Computed values

At the r2SCAN+rVV10 level, Cmcm AgCuS(010) on Fdd2 Sr3P4(100) shows a work of separation per unit area of 1.26 J/m² and an interfacial dipole of 1.98 eV. According to DFT (r2SCAN), CrNi2Ir (Pmm2, orthorhombic) has an abs(CQ) for Ir of 173 MHz and a highest-frequency Ir NQR line of 97.4 MHz. At the HSE06+SOC level, positive charge carriers (holes) in BaH2SiP4O14 (P-1, triclinic) (remark: The holes are so heavy that they may hop rather than move in bands, which the calculation assumes) shows a maximum S²σ/τ at 600 K of 11 ×10¹⁰ W/(m K² s). At the r2SCAN+SOC level, Nb2PdS5 (C2/m) (remark: The undoped crystal's own electrons and holes change the coefficient by 10 μV/K or more up to 10²¹ per cm³ at 300 K, up to 10²¹ at 600 K and up to 10²¹ at 900 K, and the second set's often at heavier doping and lower temperature too. Those values, of which some even have their sign reversed, hang on the overlap, and on giving electrons and holes the same relaxation time. r2SCAN can close a real gap) shows a thermoelectric power of the undoped crystal along its second-best conducting axis at 900 K of 2 uV/K. At the r2SCAN with HSE06 band edges level, a magnesium-on-gallium substitution in InGa3O6 (Cm, monoclinic) (Wyck. 2a, frac. coords. 0.49 0 0.52) (remark: The perfect crystal gains by a distortion that a defect or a carrier set off in another calculation, so it is probably unstable at 0 K, and these numbers are for the undistorted form) shows a classical CC-diagram barrier to nonradiative electron trapping by a defect of charge 0 of 0.10 eV and a free-to-bound emission peak (radiative electron capture, initial q = 0) of 0.65 eV. According to r2SCAN+SOC, SrCa3Si2 (Pmc2_1, orthorhombic) (remark: The undoped crystal's own electrons and holes change the coefficient by 10 μV/K or more up to 10¹⁸ per cm³ at 600 K and up to 10¹⁹ at 900 K, and the second set's often at heavier doping and lower temperature too. Those values, of which some even have their sign reversed, hang on the gap, and on giving electrons and holes the same relaxation time. r2SCAN usually makes a gap too narrow. HSE06 gives these bands a gap of 0.81 eV) has an intrinsic conductivity normalised by the relaxation time τ at 300 K of 7.9e-06 ×10¹⁸ per Ω m s. At the DFT (r2SCAN) level, Ag2B2SeS3 (C2, monoclinic) shows a root mean square displacement (RMSD) of Ag along the crystallographic a axis at 298 K of 0.156 Å, an Ag rms displacement from equilibrium along b, ⟨u_b²⟩^(1/2), at 298 K of 0.149 Å, a √⟨u_c²⟩ of Ag at 298 K of 0.127 Å, a root mean square displacement (RMSD) of B along the crystallographic a axis at 298 K of 0.088 Å, a B rms displacement from equilibrium along b, ⟨u_b²⟩^(1/2), at 298 K of 0.088 Å and a √⟨u_c²⟩ of B at 298 K of 0.090 Å. According to r2SCAN+SOC, Co5Rh2 (C2/c, monoclinic) has an orbital magnetic moment of rhodium with spins along [0.45 0 1] of 0.059 μ_B and an orbital magnetic moment of rhodium with spins along [−0.80 0 1] of 0.059 μ_B. At the r2SCAN with HSE06 band edges level, S on O's site in Li5ReO6 (C2/m) (site 4i at 0.27 0 0.73, in the growth that favours it most) (remark: further charges may be stable) shows an E_f(q = +1, EF = E_VBM) of 0.35 eV. According to r2SCAN+SOC, CsCrGeTe3 (P2_1/m, monoclinic) has a Ge orbital magnetic moment (spin quantization axis along b) of 0.002 μ_B, an orbital magnetic moment of chromium with spins along [0.13 0 1] of 0.025 μ_B and an orbital magnetic moment of germanium with spins along [0.13 0 1] of 0.000 μ_B. According to hybrid DFT (HSE06), Fr2CoCl5 (I4mm, tetragonal) has a theoretical Eg (direct) of 2.01 eV and a theoretical electronic band gap Eg with SOC included of 1.68 eV. At the r2SCAN+rVV10 level, ZnIn2Se2S2 (P1, triclinic) shows a root mean square displacement (RMSD) of Zn along the crystallographic a axis at 298 K of 0.118 Å, a Zn rms displacement from equilibrium along b, ⟨u_b²⟩^(1/2), at 298 K of 0.117 Å, a √⟨u_c²⟩ of Zn at 298 K of 0.119 Å, a root mean square displacement (RMSD) of In along the crystallographic a axis at 298 K of 0.116 Å, an In rms displacement from equilibrium along b, ⟨u_b²⟩^(1/2), at 298 K of 0.115 Å and a √⟨u_c²⟩ of In at 298 K of 0.111 Å. At the r2SCAN+SOC level, Sc2GeS4 (Pnma, orthorhombic) shows an intrinsic conductivity normalised by the relaxation time τ at 600 K of 9.8e-06 ×10¹⁸ per Ω m s. According to DFT (r2SCAN), LaO2 (P-1) (at 300 K) has a heat-capacity-weighted anharmonic linewidth-to-frequency ratio in percent of 3.6. At the r2SCAN+U level, MgMnP2O7 (C2, monoclinic) (at T = 300 K) shows a grain-interior phonon thermal conductivity parallel to a at 100 nm grain size of 1.6 W/m·K, a lattice contribution to the thermal conductivity along b within one grain of size 100 nm of 1.4 W/m·K and a c-axis κph within one 100 nm crystallite of 1.9 W/m·K. According to DFT (r2SCAN), the 193Ir Mössbauer parameters of La2IrAgIn (P2_1/m, monoclinic) has an Ir quadrupole splitting of -6.64 mm/s, an EFG tensor eigenvalue Vzz for Ir of -39.5 ×10²¹ V/m² and an EFG asymmetry (Ir) of 0.75. At the DFT (r2SCAN) level, B2 zirconium cobalt (Pm-3m, cubic) shows a magnetization M of 0.5 μB per atom. At the DFT (r2SCAN) level, Sr4BiO6 (R-3c) shows a distance to the convex hull of 92 meV per atom, a cohesive energy of 4.86 eV/atom and an E_form (SOC) of -2.411 eV/atom. According to DFT (r2SCAN), Rh5IrPd2 (I4/mmm, tetragonal) has an EFG tensor eigenvalue Vzz for Ir of -3.98 ×10²¹ V/m², an EFG asymmetry (Ir) of 0.00, an abs(CQ) for Ir of 78.6 MHz and a highest-frequency Ir NQR line of 39.3 MHz. According to r2SCAN+rVV10, I41md NbAs(001) on Fm-3m Ni(100) (remark: the work of separation and contact potential missed their lab checks) has a work of separation per unit area of 3.87 J/m², a minimum distance across the interface d_min of 2.33 Å and a contact potential across the interface of -0.58 eV. At the r2SCAN+SOC level, electrons in LaNb7O19 (P321) shows a 300 K Seebeck coefficient when doped to 1e+18 carriers per cubic centimeter of -648 uV/K, a 300 K Seebeck coefficient when doped to 1e+19 carriers per cubic centimeter of -450 uV/K, a 300 K Seebeck coefficient when doped to 1e+20 carriers per cubic centimeter of -251 uV/K and a 300 K Seebeck coefficient when doped to 1e+21 carriers per cubic centimeter of -47 uV/K. According to DFT (r2SCAN), ScZr2Au3 (Cmmm, orthorhombic) has a Weiss constant θ of 90 K. According to HSE06+SOC, copper gallium telluride (P3m1, trigonal) has an intrinsic carrier concentration at 300 K of 2.2e+19 per cm³, an intrinsic carrier concentration at 600 K of 4.7e+19 per cm³ and an intrinsic carrier concentration at 900 K of 8.6e+19 per cm³. At the r2SCAN+U level, NiAu2F8 (P2_1/c, monoclinic) shows an abs(CQ) for Au of 343 MHz and a highest-frequency Au NQR line of 172 MHz.